First-principles data

With r2SCAN, we obtain for migration of the Os interstitial in HfN (hafnium(III) nitride) (Fm3̄m) a Bader charge of Os (at the transition state) of -0.56 e, a magnetic moment of Os (at the transition state) of 0 μB, a relaxation volume (at the transition state) of 28.4 Å³, a shortest Os-N distance (at the transition state) of 2.02 Å and a shortest Os-Hf distance (at the transition state) of 2.26 Å.
Calculations on an added Os atom in Ni2Si (Pnma) (having taken the site of one Ni, which it pushed off) with r2SCAN yield a Bader charge of Os of -0.84 e, a magnetic moment of Os of 0 μB, a relaxation volume of 22.0 Å³, a shortest Os-Si distance of 2.39 Å and a shortest Os-Ni distance of 2.64 Å.
Calculations on Os migration by the interstitial mechanism in Ta5N6 (P63/mcm) with r2SCAN yield a Bader charge of Os (in the lowest state) of 0.97 e, a magnetic moment of Os (in the lowest state) of 0 μB, a relaxation volume (in the lowest state) of 7.4 Å³, a shortest Os-N distance (in the lowest state) of 2.11 Å and a shortest Os-Ta distance (in the lowest state) of 2.74 Å.
With r2SCAN, we obtain for migration of the Os interstitial in Nb₄N₃ (I4/mmm) a Bader charge of Os (at the transition state) of -1.39 e, a magnetic moment of Os (at the transition state) of 0 μB, a relaxation volume (at the transition state) of 23.8 Å³, a shortest Os-Nb distance (at the transition state) of 2.34 Å and a shortest Os-N distance (at the transition state) of 3.01 Å.
Calculations on migration of the Os interstitial in Nb₂N (niobium subnitride) (P3̄1m) with r2SCAN yield a Bader charge of Os (in the lowest state) of -1.79 e, a magnetic moment of Os (in the lowest state) of 0 μB, a relaxation volume (in the lowest state) of 19.8 Å³ and a shortest Os-Nb distance (in the lowest state) of 2.29 Å.